DFT results

Calculations on PH3 adsorbed on dried amorphous SiO2 with 1.4 × 10¹⁴ free OH/cm² and strained, exposed surface Si (1.45 nm² periodic slab model) with r2SCAN+rVV10 (remark: not checked against measurements; one patch of a glass that a learned potential made; the slab has a lower form) yield a molecular adsorption energy (negative if bound) of -0.65 eV.

With ωB97M-V/C-PCM//B3LYP-D4, we obtain for the aqueous cleavage of the Si-N bond of Si(OH)3-NH2 (a cluster model of silicon nitride) by acetic acid (plus 3 explicit H2O, etchant conc. 1 M, proceeding associatively) (remark: this method missed its lab check; ωB97M-V's Si-N barriers are far below those from measured etch rates) a Gibbs energy barrier at 25 °C (largest rise from the reactants or any minimum reached first) of 19.5 kJ/mol and a log10 of the Eyring rate per bond in s⁻¹ (25 °C, 1 mol/L of etchant) of 9.4.